DFT results

[r2SCAN+rVV10] a-InGaZnO₄ with OH coverage of 6.9 nm⁻², surface O atom (bonded to Ga, and to Zr of the adsorbate; 0.1 Å above the adsorbate-free surface's top heavy atom) beside the adsorbed product of the step O-H* + O-Zr(NEtMe)3* → (O)2Zr(NEtMe)2* + HNEtMe (earlier: Zr(NEtMe)4 binds at O-H and loses NEtMe as HNEtMe), adsorbate coverage of 0.86 per nm² (remark: one small patch, and a learned potential made the glass; the surface is metastable, as it has a lower form; the product may have lower forms): length of the O–Ga bond = 1.79 Å, oxygen–zirconium bond distance to the adsorbate = 1.95 Å